HSE06 gives an orthorhombic O8U3(100) slab in Cmmm (3.5 Å thick film) a net spin moment of 0.18 μB/atom.

vdW-DF-C09 gives a cubic Ba2MnO6Po(110) slab in Fm-3m (8.7 Å thick film) (remark: not the ground state) a net spin moment of 0.30 μB/atom.